Simulation summary

Al1 Pd1 (P2₁3, cubic), Pd-site vacancy by RPBE + dilute-defect thermodynamics (remark: the same calculation in r2SCAN missed its lab check on diffusion in compounds) -> effective formation energy at 300 °C in the stoichiometric crystal 1.48 eV, apparent defect formation energy at 300 °C, 0.2 at.% excess Al 0.77 eV, apparent defect formation energy at 300 °C, 0.2 at.% excess Pd 2.20 eV
pentatungsten trisilicide (I4/mcm, tetragonal), native Si interstitial, in an interstitial hole (non-split), lowest formation energy among the sites found by RPBE + dilute-defect thermodynamics (remark: not checked against measurements) -> effective formation energy at 300 °C in the stoichiometric crystal 5.08 eV, apparent defect formation energy at 300 °C, 0.2 at.% excess Si 4.49 eV, apparent defect formation energy at 300 °C, 0.2 at.% excess W 5.30 eV
Ni2Si (Pnma), Ni on Si's site by r2SCAN + dilute-defect thermodynamics (remark: not checked against measurements) -> effective formation energy at 300 °C in the stoichiometric crystal 0.87 eV, apparent defect formation energy at 300 °C, 0.2 at.% excess Ni 0.00 eV, apparent defect formation energy at 300 °C, 0.2 at.% excess Si 3.47 eV
Al3 Ni5 (Cmmm, orthorhombic), Al-site vacancy, Wyckoff multiplicity 2, point symmetry D2h, axes chosen so that b > a by PBEsol + dilute-defect thermodynamics (remark: the same calculation in r2SCAN missed its lab check on diffusion in compounds) -> effective formation energy at 300 °C in the stoichiometric crystal 1.57 eV, apparent defect formation energy at 300 °C, 0.2 at.% excess Al 1.85 eV, apparent defect formation energy at 300 °C, 0.2 at.% excess Ni 1.30 eV